Σ5(110)/(7-10)[001] asymmetric tilt GB in fcc Cu; PBEsol (remark: the same calculation in r2SCAN missed its lab check); grain boundary energy: 1.091 J/m²
Σ11 (110) twist grain boundary in bcc Ta; PBEsol (remark: the same calculation in r2SCAN missed its lab check); grain boundary energy: 0.692 J/m²
the Σ57 (445)[1-10] symmetric tilt grain boundary in bcc W; PBEsol (remark: the same calculation in r2SCAN missed its lab check); grain boundary energy: 2.578 J/m²
Σ7 (321)[-111] symmetric tilt grain boundary in CsCl-type RhAl; RPBE (remark: not checked against measurements); grain boundary energy: 1.119 J/m²
the asymmetric 28° grain boundary (-5 5 -6)/(-1 1 -4) in θ-CuAl2; PBEsol (remark: not checked against measurements; sensitive to the k-points); grain boundary energy: 0.36 J/m²
fcc Rh Σ5 (310)[001] symmetric tilt grain boundary; PBEsol (remark: the same calculation in r2SCAN missed its lab check); grain boundary energy: 1.631 J/m²
Σ77 (645)[11-2] symmetric tilt grain boundary in CsCl-type IrAl; PBEsol (remark: not checked against measurements); grain boundary energy: 1.672 J/m²
Σ21(4-21)[11-2] STGB in fcc Ir; RPBE (remark: the same calculation in r2SCAN missed its lab check); grain boundary energy: 1.606 J/m²